Calculated properties

With optB88-vdW//rev-vdW-DF2, we obtain for SiF$_{3}$ on Mo(321) (remark: the same calculation in rev-vdW-DF2 missed its lab check) a formation energy w.r.t. HF(g) + SiH$_{4}$(g) + H$_{2}$(g) of -5.44 eV.
Calculations on CC(O)O on Ir(211) with r2SCAN+rVV10//rev-vdW-DF2 (remark: the same calculation in rev-vdW-DF2 missed its lab check) yield a formation energy w.r.t. CH$_{4}$(g) + H$_{2}$O(g) + H$_{2}$(g) of 2.84 eV.
With rev-vdW-DF2, we obtain for CH$_{3}$CH$_{2}$CH$_{2}$C adsorbed on C49 TiSi$_{2}$(021) with Si termination (a < c < b setting) (remark: this method missed its lab check) a formation energy w.r.t. CH$_{4}$(g) + H$_{2}$(g) of 2.50 eV.
Calculations on SiH adspecies on the Si termination of NiSi$_{2}$(111) with optB88-vdW//rev-vdW-DF2 (remark: the same calculation in rev-vdW-DF2 missed its lab check) yield a formation energy w.r.t. SiH$_{4}$(g) + H$_{2}$(g) of -0.07 eV.
With HISS, we obtain for oxygen vacancy (V_O) in the vicinity of the GeO$_{2}$/Ge(001) interface (in a-GeO$_{2}$ 3.5 Å from interface 2, at a site bound to 2 Ge, Fermi energy at the Ge valence-band edge, against the isolated O$_{2}$ molecule) (remark: one site in one model; not checked against measurements) a defect formation energy in charge state +2 of 5.45 eV, a defect formation energy in charge state +1 of 5.03 eV, a defect formation energy in charge state 0 of 4.24 eV, a defect formation energy in charge state -1 of 5.45 eV and a defect formation energy in charge state -2 of 7.02 eV.
With DD-PBE0, we obtain for N_O in amorphous In-Ga-Zn-O (In:Ga:Zn = 1:4:1) (relative to half a molecule each of N$_{2}$ and O$_{2}$, electron chemical potential at the CBM, O site with original nearest neighbours Ga at 1.83, 1.87 Å and In at 2.25 Å) (remark: a learned potential made the glass; not checked against measurements, and a related check on crystals missed; a single hole may be bound too weakly; one site in one model) a formation energy in charge state 0 of 4.60 eV.
With r2SCAN, we obtain for the surface vacancy on fcc Cu(111) (bulk-terminated surface) (remark: not checked against measurements) a formation energy with respect to the bulk of 0.87 eV.
Calculations on N_O in amorphous In-Ga-Zn-O (In:Ga:Zn = 1:3:2) (relative to half a molecule each of N$_{2}$ and O$_{2}$, electron chemical potential at the CBM, O site with original nearest neighbours Ga at 1.86, 1.89 Å and In at 2.19 Å) with HSE06 (remark: a learned potential made the glass; not checked against measurements, and a related check on crystals missed; a single hole may be bound too weakly; one site in one model) yield a formation energy in charge state 0 of 5.11 eV.
Calculations on O at an interstitial site in amorphous In-Ga-Zn oxide (In:Ga:Zn = 4:1:1 at. ratio) (at a site where it rests at charge 0 as a peroxide ion, with O bonded to In at 2.15 Å, In at 2.37 Å, and O bonded to In at 2.15 Å, In at 2.28 Å, In at 2.38 Å, Fermi level at the conduction band minimum, against ½O2) with HSE06 (remark: a learned potential made the glass; not checked against measurements, and a related check on crystals missed; a single hole may be bound too weakly; one site in one model) yield a formation energy in charge state -1 of 0.90 eV.
Calculations on interstitial O near the interface of SiO2 on Si0.75Ge0.25(110) strained to Si (0.3 Å into the Si0.75Ge0.25 from interface 1, bonded to 2 Si at charge 0, Fermi level at the VBM of Si0.75Ge0.25, against O2 molecules) with r2SCAN (remark: one site in one model; not checked against measurements) yield a defect formation energy in charge state 0 of -4.08 eV.
Calculations on the Cl-for-O substitution in amorphous In-Zn oxide with 1 In to every 3 Zn (site: O, original neighbors: Zn 1.95 Å, Zn 1.98 Å, Zn 2.01 Å, In 2.22 Å, Fermi level: CBM, reference states: ½Cl$_{2}$ and ½O$_{2}$) with DD-PBE0 (remark: a learned potential made the glass; not checked against measurements; one site in one model) yield a formation energy in charge state +1 of 2.21 eV and a formation energy in charge state -1 of 4.63 eV.
Calculations on interstitial Cl in non-crystalline Ga-Zn oxide of metal ratio Ga:Zn = 2:1 (position occupied in the -1 charge state by chloride, with Zn–Cl bond distances of 2.32 and 2.73 Å, ε$_{F}$ at the CBM, Cl chemical potential taken from ½Cl$_{2}$) with HSE06 (remark: a learned potential made the glass; not checked against measurements; one site in one model) yield a formation energy in charge state -1 of -1.50 eV.